DFT results

diffusion of Ti along a Σ9 (114)[11̄0] symmetrical tilt grain boundary in body-centred cubic Mo / r2SCAN (remark: this method missed its lab check) / activation energy for migration of the Ti–vacancy pair on Mo sites along [11̄0] 1.78 eV / activation energy for migration of the Ti–vacancy pair on Mo sites along [221̄] 1.85 eV / energy barrier for Ti interstitial or interstitialcy migration along [11̄0] 1.20 eV / energy barrier for Ti interstitial or interstitialcy migration along [221̄] 1.57 eV